DFT results

formula & symmetry & case & functional & result & lab value \\
\hline
CaSO$_4$ & F-43m & ε = +2% along [111], all other strain components zero & DFT (PBE) & lowest Γ-point phonon frequency excluding acoustic modes (imaginary reported as negative) 36.80 cm^-1; average ε$_∞$ 1.826; n$_∞$ (orientational average) 1.351; optical anisotropy Δn (n$_e$ − n$_o$) 0.002 & unstrained CaSO4 (Cmcm): refractive index = 1.57 (anhydrous); unstrained CaSO4 (anhydrite, Cmcm): electronic permittivity = 2.5 (polycrystal, at optical frequencies), size of the birefringence = 0.045 (at 589 nm) \\
CaCl2 & Fm-3m & +2% biaxial strain in the (001) plane & AM05 & lowest Γ-point phonon frequency excluding acoustic modes (imaginary reported as negative) 129.6 cm^-1; average ε$_∞$ 3.106; n$_∞$ (orientational average) 1.762; optical anisotropy Δn (n$_e$ − n$_o$) -0.003 & unstrained CaCl2 (Pnnm): refractive index = 1.52 (at 589 nm, 298 K) \\
potassium tantalum niobium sulfide (K$_3$Ta$_2$NbS$_9$) & P4/mmm & - & MACE-MPA-0 (machine-learned potential) & lowest Γ-point phonon frequency excluding acoustic modes (imaginary reported as negative) -125.4 cm^-1 & - \\
Sn$_3$Si$_2$C$_3$ & Amm2 & - & DFT (PBE) & lowest Γ-point phonon frequency excluding acoustic modes (imaginary reported as negative) -77.79 cm^-1 & - \\
magnesium cadmium zinc oxide (Mg$_2$CdZnO$_4$) & P3m1 & under biaxial strain of -2% in the (11-20) plane & PET-OMat-S (machine-learned potential) & lowest Γ-point phonon frequency excluding acoustic modes (imaginary reported as negative) 57.83 cm^-1 & - \\
CaAu$_2$In intermetallic & Fm-3m & - & DFT (PBE) & lowest Γ-point phonon frequency excluding acoustic modes (imaginary reported as negative) 53.87 cm^-1 & - \\
AuPd$_2$Sn intermetallic & Ama2 & - & SevenNet-l3i5 (machine-learned potential) & lowest Γ-point phonon frequency excluding acoustic modes (imaginary reported as negative) 24.09 cm^-1 & - \\
magnesium copper chloride (MgCuCl$_4$) & - & 2D sheet & DFT (PBE) & lowest Γ-point phonon frequency excluding acoustic modes (imaginary reported as negative) -120.1 cm^-1 & - \\
MgLuIn$_3$Al$_3$ intermetallic & P-4m2 & - & PET-OMat-S (machine-learned potential) & lowest Γ-point phonon frequency excluding acoustic modes (imaginary reported as negative) 63.15 cm^-1 & - \\
AgCo$_2$Sn intermetallic & Pmm2 & - & MACE-MPA-0 (machine-learned potential) & lowest Γ-point phonon frequency excluding acoustic modes (imaginary reported as negative) 62.24 cm^-1 & - \\
ordered MoS$_{0.5}$Se$_{1.5}$ & - & 2D sheet, biaxially strained in plane by +2.25% & DFT-LDA & lowest Γ-point phonon frequency excluding acoustic modes (imaginary reported as negative) 111.5 cm^-1 & - \\
CdHgS2 & P3m1 & - & DFT-LDA & lowest Γ-point phonon frequency excluding acoustic modes (imaginary reported as negative) 32.38 cm^-1 & - \\
gallium phosphide (GaP) & - & 2D sheet & GFN1-xTB (tight binding) & lowest Γ-point phonon frequency excluding acoustic modes (imaginary reported as negative) -62.38 cm^-1 & - \\
ordered InAs$_{0.5}$P$_{0.5}$ & P-4m2 & uniaxial [001] strain of -2% & GFN1-xTB (tight binding) & lowest Γ-point phonon frequency excluding acoustic modes (imaginary reported as negative) 31.33 cm^-1 & - \\
In$_2$NSb & P-4m2 & - & DFT (PBE) & lowest Γ-point phonon frequency excluding acoustic modes (imaginary reported as negative) 55.55 cm^-1 & - \\
aluminum nitride (AlN) & - & under biaxial strain of +1.2% in the (0001) plane & PBE+D4 & lowest Γ-point phonon frequency excluding acoustic modes (imaginary reported as negative) 242.6 cm^-1; average ε$_∞$ 4.527 & unstrained AlN (P63mc): electronic permittivity = 4.6 \\